Simulation summary

dissociative electron ionisation of an isolated HONO molecule into NO2⁺, atomic hydrogen and 2 outgoing electrons (parent molecule: nitrous acid) was studied in CCSD(T)//ωB97X-D3(BJ), where its 0 K thermochemical threshold energy equals 12.87 eV.

the reaction Mo((CH3)3CN)2(C2H5)Cl* → Mo((CH3)3CN)2(C2H4)Cl* + H* on Mo(110) was studied in harmonic transition-state theory on r2SCAN+rVV10//rev-vdW-DF2 (remark: the same calculation in rev-vdW-DF2 missed its lab check on barriers; a bond is so stretched that an adsorbate may be little more than its pieces), where its log10 of the forward rate constant in s⁻¹ at 200 °C equals 9.0, its log10 of the forward rate constant in s⁻¹ at 300 °C equals 9.5 and its log10 of the forward rate constant in s⁻¹ at 400 °C equals 10.0.

Within detailed balance with unit sticking on rev-vdW-DF2, MoO2I on tetragonal MoSi2(112) with Si termination (remark: this method missed its lab check on binding energies; the surface itself rearranges) is found to have a log10(k_d/s⁻¹) for desorption at 200 °C of -33.8, a log10(k_d/s⁻¹) for desorption at 300 °C of -24.6 and a log10(k_d/s⁻¹) for desorption at 400 °C of -18.2.

Within HSE06, a V_O–2F complex near the a-Al2O3/bixbyite In2O3(001) interface (in bixbyite In2O3, 4.7 Å from interface 1) (remark: one site in one model; not checked against measurements) is found to have a total energy gain from adding 2 free F atoms, charge state 0 throughout of 9.17 eV, a binding energy (positive if bound) relative to 2 free F atoms (Fermi level at the VBM of bixbyite In2O3) of 3.86 eV, a binding energy (positive if bound) relative to 2 free F atoms (Fermi level at mid-gap of bixbyite In2O3) of 6.46 eV and a binding energy (positive if bound) relative to 2 free F atoms (Fermi level at the CBM of bixbyite In2O3) of 9.06 eV.

Within HSE06, an aluminum dopant on a zirconium site in monoclinic zirconium(IV) oxide (charge +1, spin 1, about C1 symmetry, nucleus: O with 1 Al at 2.00 Å and 3 Zr at 2.13 to 2.36 Å, 2.89 Å from the atom with the most spin) (remark: a lower, rearranged state exists) is found to have a p-projected spin magnetization within the atom's PAW sphere of 0.040 electrons.

Within LC-ωPBE-D3(BJ)/SMD//B3LYP-D4 with no outer waters, the aqueous conversion of [Ba(C5H7O2)(H2O)7]⁺ (distorted tricapped trigonal prismatic, singlet, ligand bound by 2 carbonyl O) to [Ba(C5H7O2)(H2O)5]⁺ (capped octahedral, singlet, ligand bound by 2 carbonyl O) (balanced by liquid water; ligand, in any protonation state: acetylacetonate) (remark: not checked against measurements) is found to have a standard Gibbs energy change (ΔG°, 25 °C) of -8.8 kJ/mol.

A manganese interstitial in c-elemental silicon (charge 0, spin 3/2, about C3v symmetry, nucleus: Mn with 10 Si at 2.42 to 2.79 Å, part of the defect and with the most spin) was studied in HSE06 (remark: not checked against measurements), where its ⁵⁵Mn NQCC (eQV_zz/h) equals 21.1 MHz and its η equals 0.00.

Within LDA on r2SCAN+rVV10 geometries, a freestanding (001)-oriented film of TiO2 in the α-PbO2 structure (Pbcn, 3 cation layers thick) (indexing cell: 4.5 × 5.5 × 4.9 Å, adsorbates: none) (remark: not checked against measurements) is found to have a surface energy (mean of both faces) of 1.56 J m⁻² and an absolute difference in E_vac between the top and bottom surfaces of 0.00 eV.

HfCl4 adsorbed on a full inhibitor layer of trimethoxy(propyl)silane (bound by Si(nPr)(OMe)3 → SiC5H13O2* + CH3O*; 1.7 per nm²) on bare TiN(100) surface (in-plane cell area 1.78 nm²) was studied in transition-state theory on r2SCAN+rVV10 (remark: not checked against measurements; its electronic state is in doubt; with estimated vibrations), where its Arrhenius activation energy for molecular desorption (250 °C) equals 0.43 eV, its log10(A_des / s⁻¹) for molecular desorption at 250 °C equals 16.5, its log10 of the molecular desorption rate constant in s⁻¹ at 150 °C equals 11.3, its log10 of the molecular desorption rate constant in s⁻¹ at 250 °C equals 12.3 and its log10 of the molecular desorption rate constant in s⁻¹ at 350 °C equals 12.9.

the gas-phase dissociation SiCpCl2 → SiCpCl + Cl was studied in B2GP-PLYP-D3(BJ)//ωB97X-D3(BJ) (remark: not checked against measurements), where its bond dissociation energy at 0 K equals 2.53 eV.

the aqueous equilibrium [VO(H3SiO4)(OH)(H2O)3]⁺ ⇌ [VO(H3SiO4)(OH)2] + 2 H2O + H⁺ (ligand, in any protonation state: silicate) was studied in DLPNO-CCSD(T)/CBS//B3LYP-D4 plus ωB97M-V/SMD solvation with no outer waters and a literature proton hydration energy (remark: the same calculation in ωB97M-V/SMD missed its lab check; the method's mean absolute error on like measurements is 4.4 log units), where its pK_a at 25 °C equals -7.2.

Within harmonic transition-state theory on optB88-vdW//rev-vdW-DF2, C2H5* → CH3CH* + H* on the Si-terminated tetragonal WSi2(112) surface (remark: the same calculation in rev-vdW-DF2 missed its lab check on barriers; the surface itself rearranges; the barrier may be too low, as DFT didn't follow the whole path) is found to have a common logarithm of the rate constant of the back reaction in s⁻¹ per site, at 300 °C and unit coverages of 2.8.

Within r2SCAN ΔSCF on r2SCAN+rVV10 geometries, a surface N atom (bonded to 2 H and Si, and to Al of the adsorbate; donating 2 H bonds to N; level with the adsorbate-free surface's top heavy atom) beside intact adsorbed AlMeCl2 on β-Si3N4(0001) with 6.0 NH2 and 6.0 NH per nm² (coverage 0.67 per nm²) (remark: its lab check passed, but had no case like this) is found to have a N 1s core-electron binding energy (CEBE) from the adsorbate-free substrate's vacuum level on a scale anchored to one measured line of 402.93 eV, a N 1s core-level shift with respect to the substrate line of 2.51 eV, a N 1s CLS in the initial-state approximation, relative to the substrate peak of 1.80 eV and a final-state (screening) contribution to the N 1s binding energy shift from the substrate line of 0.71 eV.

Within RPBE-D3//r2SCAN+rVV10, AlMe2(OiPr) adsorbed on bare α-Al2O3(0001) (not dissociated, surface concentration 0.73E14 cm-2) (remark: not checked against measurements; counts from the monomer, though the vapour can be largely dimers; at best metastable, as a reacted form is lower in r2SCAN+rVV10) is found to have an energy of adsorption, negative when adsorption is favorable of -4.45 eV.

Within HSE06//r2SCAN+rVV10, hydroxylated m-HfO2 (001) surface, bridging OH density 7.6 nm⁻², following replacement of 5.7 OH nm⁻² by F (1.05 nm² slab cell) is found to have a change in the vacuum level from the unmodified surface, with potentials aligned deep in the slab of 0.92 eV.

Within transition-state theory on r2SCAN+rVV10, a single Au adatom on a 1.5% biaxially stretched Au(111) surface (remark: not checked against measurements; only a scale, as the barrier is under 3 kT) is found to have a rate constant k_hop(400 °C) per path, easiest direction of 1.2e+11 s⁻¹.